DFT results

## K2NiF4-type Ca<sub>2</sub>SiO<sub>4</sub>
r2SCAN meta-GGA results
magnetic moment: 0.00 μ_B/atom

## MgPdCuIn (space group F-43m)
r2SCAN meta-GGA results
magnetic moment: 0.00 μ_B/atom

## CuP2O6 (space group C2/c)
r2SCAN meta-GGA results
remark: the magnetic order is undecided
magnetic moment: 0.00 μ_B/atom

## MgCr<sub>2</sub>Te<sub>4</sub> (space group Fd-3m)
r2SCAN meta-GGA results
magnetic moment: 0.86 μ_B/atom